Computed values

Hf3Pd4Ge2Si2 (space group C2/m) by HSE06 -> D(E) averaged from about 0.4 eV below to about 0.4 eV above E_F 0.227 states/eV per atom
TiSnPtS6 (space group Cm) by r2SCAN+rVV10 (remark: doubtful) -> m_e* 0.74 m_0
(10-10) NiGaF6 surface (space group R-3), t_film = 7.1 Å by HSE06 (remark: doubtful: this k-mesh is coarse for a metal) -> electron affinity χ 8.43 eV
titanium dibromide, ultrathin sheet by r2SCAN -> ionization potential 4.50 eV
Cs2Lu2Bi2S (space group I4/mmm), neutral v(Cs) defect, simulation box of 35 atoms by rev-vdW-DF2 -> D(E) averaged from about 0.4 eV below to about 0.4 eV above E_F 0.318 states/eV per atom
Sc3Ag4Ge2 (space group P31m) by PBEsol -> D(E) averaged from about 0.4 eV below to about 0.4 eV above E_F 0.478 states/eV per atom
Ba4Fe3PbO12 (space group Im-3m), La(Ba) defect, 1 in every 8 substituted by N12 (remark: doubtful) -> spin polarization near E_F -51.69 %
Li8Te3SeO16 (space group P2) by PBEsol -> average bond length from Te to its 6 closest atoms 1.960 Å, average bond length from Se to its 6 closest atoms 1.851 Å